{"compound": "ScAgZn2", "space_group": "#225", "method": "rSCAN", "mean density of states in a window of roughly ±0.2 eV centred on EF [states/eV per atom]": 0.358, "Fermi velocity averaged over the Fermi surface [10⁵ m/s]": 6.198}
{"compound": "Al3Ru2", "space_group": "P-3m1", "method": "hybrid DFT (HSE06)", "mean density of states in a window of roughly ±0.2 eV centred on EF [states/eV per atom]": 0.217}
{"compound": "Y2ZrAs3", "space_group": "I4/mmm", "method": "TPSS", "mean density of states in a window of roughly ±0.2 eV centred on EF [states/eV per atom]": 0.290}
{"compound": "CaRhNiGa2", "space_group": "I-4m2", "method": "DFT (PBEsol)", "mean density of states in a window of roughly ±0.2 eV centred on EF [states/eV per atom]": 0.428, "modulus of rigidity (Hill average) [GPa]": 38.45, "VRH-averaged elastic modulus E [GPa]": 101.9, "C11 [GPa]": 128.1, "C12 [GPa]": 78.65, "C13 [GPa]": 79.33}
{"compound": "Fe4Ni5", "space_group": "#139", "method": "DFT (LDA)", "mean density of states in a window of roughly ±0.2 eV centred on EF [states/eV per atom]": 1.132, "spin polarization around the Fermi energy [%]": -67.10, "largest local magnetic moment (spin contribution) [μ_B]": 2.576}
{"compound": "SnCu", "space_group": "#166", "method": "DFT (PBEsol)", "mean density of states in a window of roughly ±0.2 eV centred on EF [states/eV per atom]": 0.356, "Fermi velocity averaged over the Fermi surface [10⁵ m/s]": 12.54, "direction-averaged Drude plasma frequency [eV]": 9.343, "bare in-plane plasma frequency ωp,ab [eV]": 10.10, "ħω_p,c [eV]": 7.608, "directionally averaged resistivity–mean free path product [10⁻¹⁶ Ω m²]": 7.554}
{"compound": "La2NiZn", "space_group": "Amm2", "system": "at 3 GPa", "method": "hybrid DFT (HSE06)", "mean density of states in a window of roughly ±0.2 eV centred on EF [states/eV per atom]": 0.729, "Fermi velocity averaged over the Fermi surface [10⁵ m/s]": 2.600}
{"compound": "ScZrIr2", "space_group": "#225", "method": "WC", "mean density of states in a window of roughly ±0.2 eV centred on EF [states/eV per atom]": 0.776, "Fermi velocity averaged over the Fermi surface [10⁵ m/s]": 4.856}
{"compound": "Ca2ZnAl6", "space_group": "C2/m", "method": "DFT (PBEsol)", "mean density of states in a window of roughly ±0.2 eV centred on EF [states/eV per atom]": 0.376, "modulus of rigidity (Hill average) [GPa]": 35.55, "VRH-averaged elastic modulus E [GPa]": 89.26, "Hill-averaged Poisson ratio": 0.255, "longitudinal wave velocity of the polycrystalline aggregate [km s⁻¹]": 6.126, "speed of sound (shear waves, polycrystal) [km s⁻¹]": 3.512}
{"compound": "HfIr2Zn", "space_group": "#123", "method": "r²SCAN+SOC", "mean density of states in a window of roughly ±0.2 eV centred on EF [states/eV per atom]": 0.183, "Fermi velocity averaged over the Fermi surface [10⁵ m/s]": 5.618}
{"compound": "Au6LiAg", "space_group": "#65", "method": "BEEF-vdW", "mean density of states in a window of roughly ±0.2 eV centred on EF [states/eV per atom]": 0.303}
{"compound": "TaNb2Mo3", "space_group": "#65", "method": "DFT (r2SCAN)", "mean density of states in a window of roughly ±0.2 eV centred on EF [states/eV per atom]": 0.587}
{"compound": "IrPt", "space_group": "#129", "method": "AM05", "mean density of states in a window of roughly ±0.2 eV centred on EF [states/eV per atom]": 1.123, "Fermi velocity averaged over the Fermi surface [10⁵ m/s]": 4.520}
{"compound": "ZrAuCuIn", "space_group": "#216", "method": "DFT (r2SCAN)", "mean density of states in a window of roughly ±0.2 eV centred on EF [states/eV per atom]": 0.343, "Fermi velocity averaged over the Fermi surface [10⁵ m/s]": 6.816, "direction-averaged Drude plasma frequency [eV]": 5.077, "directionally averaged resistivity–mean free path product [10⁻¹⁶ Ω m²]": 14.19}
{"compound": "Ti4Al3", "space_group": "#191", "method": "DFT (LDA)", "mean density of states in a window of roughly ±0.2 eV centred on EF [states/eV per atom]": 0.605, "modulus of rigidity (Hill average) [GPa]": 103.8, "VRH-averaged elastic modulus E [GPa]": 246.5, "C11 [GPa]": 279.5, "C12 [GPa]": 47.47, "C13 [GPa]": 67.67}
{"compound": "SnHg4Se4Te", "space_group": "#119", "method": "DFT (LDA)", "mean density of states in a window of roughly ±0.2 eV centred on EF [states/eV per atom]": 0.204}
{"compound": "Ti3ZnGa3Ge2", "space_group": "#189", "method": "OFR2", "mean density of states in a window of roughly ±0.2 eV centred on EF [states/eV per atom]": 0.591}
{"compound": "CaLa2Mg", "space_group": "#99", "system": "lattice fixed to that of CaLa2Zn", "method": "SCAN", "mean density of states in a window of roughly ±0.2 eV centred on EF [states/eV per atom]": 1.083, "Fermi velocity averaged over the Fermi surface [10⁵ m/s]": 3.096}
{"compound": "V3S4Se2", "space_group": "#156", "system": "lattice fixed to that of Sn3S4Se2", "method": "PBEsol+SOC", "mean density of states in a window of roughly ±0.2 eV centred on EF [states/eV per atom]": 1.196, "largest local magnetic moment (spin contribution) [μ_B]": 1.366, "magnitude of the largest atomic orbital magnetic moment [μ_B]": 0.030}
{"compound": "Zr2WS6", "space_group": "C2/m", "method": "DFT (r2SCAN)", "mean density of states in a window of roughly ±0.2 eV centred on EF [states/eV per atom]": 0.544}
{"compound": "ZrNbCu2Si4", "space_group": "#99", "method": "DFT (r2SCAN)", "mean density of states in a window of roughly ±0.2 eV centred on EF [states/eV per atom]": 0.186}
{"compound": "BaSbAs", "space_group": "#156", "method": "HSEsol", "mean density of states in a window of roughly ±0.2 eV centred on EF [states/eV per atom]": 0.161}
{"compound": "MgCdPd3Si", "space_group": "R3m", "system": "-1.6% uniaxial strain along [1-100]", "method": "DFT (LDA)", "mean density of states in a window of roughly ±0.2 eV centred on EF [states/eV per atom]": 0.218}
{"compound": "Si3C", "space_group": "#156", "method": "SCAN", "mean density of states in a window of roughly ±0.2 eV centred on EF [states/eV per atom]": 0.176, "Fermi velocity averaged over the Fermi surface [10⁵ m/s]": 4.687}
{"compound": "LaRhIn2", "space_group": "#63", "method": "hybrid DFT (HSE06)", "mean density of states in a window of roughly ±0.2 eV centred on EF [states/eV per atom]": 0.345}
{"compound": "PtAg", "space_group": "#164", "system": "lattice fixed to that of AuAg", "method": "r²SCAN+SOC", "mean density of states in a window of roughly ±0.2 eV centred on EF [states/eV per atom]": 0.696, "Fermi velocity averaged over the Fermi surface [10⁵ m/s]": 4.673}
{"compound": "Co2HfSi2", "space_group": "#139", "method": "DFT (PBEsol)", "mean density of states in a window of roughly ±0.2 eV centred on EF [states/eV per atom]": 0.509, "modulus of rigidity (Hill average) [GPa]": 114.4, "VRH-averaged elastic modulus E [GPa]": 289.9, "C11 [GPa]": 327.1, "C12 [GPa]": 140.9, "C13 [GPa]": 142.8}
{"compound": "ZrTa3Ga2", "space_group": "#42", "method": "DFT (PBEsol)", "mean density of states in a window of roughly ±0.2 eV centred on EF [states/eV per atom]": 0.492, "modulus of rigidity (Hill average) [GPa]": 113.3, "VRH-averaged elastic modulus E [GPa]": 280.8, "direction-averaged Drude plasma frequency [eV]": 3.484, "directionally averaged resistivity–mean free path product [10⁻¹⁶ Ω m²]": 16.82, "Hill-averaged Poisson ratio": 0.239}
{"compound": "CsKAl2Pb2", "space_group": "P4mm", "method": "AM05", "remark": "doubtful", "mean density of states in a window of roughly ±0.2 eV centred on EF [states/eV per atom]": 0.134}
{"compound": "BaCaPbBi", "space_group": "#47", "method": "MS-B86bl", "mean density of states in a window of roughly ±0.2 eV centred on EF [states/eV per atom]": 0.519, "Fermi velocity averaged over the Fermi surface [10⁵ m/s]": 7.582}
{"compound": "WMo2", "space_group": "#129", "method": "hybrid DFT (HSE06)", "remark": "doubtful", "mean density of states in a window of roughly ±0.2 eV centred on EF [states/eV per atom]": 0.448}
{"compound": "kotulskite (PdTe)", "space_group": "P63/mmc", "system": "+1.2% uniaxial strain along [1-100]", "method": "v2-sregTM", "mean density of states in a window of roughly ±0.2 eV centred on EF [states/eV per atom]": 0.530, "Fermi velocity averaged over the Fermi surface [10⁵ m/s]": 5.575}